## interstitial H at the asymmetric 52.2° grain boundary (3 -4 0)/(2 -11 10) (Σ75) in bcc Mo, site ranked 148 of 210 from the most stable by a learned potential, 0.67 solute atoms per nm²
PBEsol + Landauer transport results
remark: the same calculation in r2SCAN missed its lab check on pure metals' clean boundaries
solute-induced increase in specific grain boundary resistance: 0 fΩ m²
area-normalized resistance: 0.907 fΩ m²
R̄ (incident from (3 4̄ 0) grain): 52.8 %
R̄ (incident from (2 1̄1 10) grain): 52.1 %
G/A (Landauer): 0.5783 ×10¹⁵ S/m²

## Ru at the coherent Σ3 (112)[11̄0] twin STGB of W (bcc), substitutional at W site, 1.36 solute atoms/nm²
PBEsol + spin-orbit coupling + Landauer transport results
remark: the same calculation in r2SCAN missed its lab check on pure metals' clean boundaries; the functionals differ widely on the added resistance; may not be converged
solute-induced increase in specific grain boundary resistance: -0.030 fΩ m²
area-normalized resistance: 1.16 fΩ m²
⟨R⟩, average electron reflection probability: 47.5 %
G/A (Landauer): 0.4106 ×10¹⁵ S/m²

## Co at the Σ9 (221)[1-10] symmetric tilt grain boundary in fcc Ir, substituting for Ir, 1.13 solute atoms per nm²
r2SCAN + Landauer transport results
remark: this method missed its lab check on pure metals' clean boundaries; what a magnetic solute adds depends strongly on the functional; may not be converged
solute-induced increase in specific grain boundary resistance: 0.058 fΩ m²
area-normalized resistance: 0.692 fΩ m²
⟨R⟩, average electron reflection probability: 57.5 %
G/A (Landauer): 0.8309 ×10¹⁵ S/m²

## W at the Σ3(112)[11̄0] symmetric tilt GB in fcc Cu, substitutional at Cu site, 1.6 solute atoms/nm²
PBEsol + Landauer transport results
remark: the same calculation in r2SCAN missed its lab check on pure metals' clean boundaries; may not be converged
solute-induced increase in specific grain boundary resistance: 0.577 fΩ m²
area-normalized resistance: 0.681 fΩ m²
⟨R⟩, average electron reflection probability: 43.4 %
G/A (Landauer): 0.6374 ×10¹⁵ S/m²

## Cu at the Σ3(111)[11̄0] coherent twin boundary in fcc Al, substitutional at Al site, 2.89 solute atoms/nm²
PBEsol + Landauer transport results
remark: the same calculation in r2SCAN missed its lab check on pure metals' clean boundaries; the solute hardly binds there; the solute's site lies off the boundary plane; the functionals differ widely on the added resistance; may not be converged
solute-induced increase in specific grain boundary resistance: 0.002 fΩ m²
area-normalized resistance: 0.133 fΩ m²
⟨R⟩, average electron reflection probability: 16.4 %
G/A (Landauer): 1.231 ×10¹⁵ S/m²

## Mg_Ni defect at the Σ9 (221)[11̄0] symmetric tilt GB in CsCl-type NiAl, number of solute atoms per unit GB area = 4.06 nm⁻²
r2SCAN + Landauer transport results
remark: this method missed its lab check on pure metals' clean boundaries; a lower structure may exist; may not be converged
solute-induced increase in specific grain boundary resistance: -0.030 fΩ m²
area-normalized resistance: 1.08 fΩ m²
⟨R⟩, average electron reflection probability: 53.4 %
G/A (Landauer): 0.4935 ×10¹⁵ S/m²

## interstitial F at the Σ5 (310)[001] symmetric tilt grain boundary in θ-CuAl2, number of solute atoms per unit GB area = 2.2 nm⁻²
LAK + Landauer transport results
remark: the same calculation in r2SCAN missed its lab check on pure metals' clean boundaries; may include another fault beside the boundary; may not be converged
solute-induced increase in specific grain boundary resistance: 0.241 fΩ m²
area-normalized resistance: 0.765 fΩ m²
⟨R⟩, average electron reflection probability: 41.0 %
G/A (Landauer): 0.5359 ×10¹⁵ S/m²

## B at the Σ9 (114)[11̄0] symmetric tilt boundary in face-centred cubic Rh, interstitial, 3.26 solute atoms/nm²
PBEsol + Landauer transport results
remark: the same calculation in r2SCAN missed its lab check on pure metals' clean boundaries; may not be converged
solute-induced increase in specific grain boundary resistance: 0.103 fΩ m²
area-normalized resistance: 0.522 fΩ m²
⟨R⟩, average electron reflection probability: 55.2 %
G/A (Landauer): 1.056 ×10¹⁵ S/m²

## titanium occupying ruthenium sites at a Σ7 (321)/[1̄11] symmetrical tilt boundary in RuAl with the CsCl structure, number of solute atoms per unit GB area = 1.0 nm⁻²
r2SCAN + Landauer transport results
remark: this method missed its lab check on pure metals' clean boundaries; may not be converged
solute-induced increase in specific grain boundary resistance: -0.010 fΩ m²
area-normalized resistance: 1.11 fΩ m²
⟨R⟩, average electron reflection probability: 60.2 %
G/A (Landauer): 0.5441 ×10¹⁵ S/m²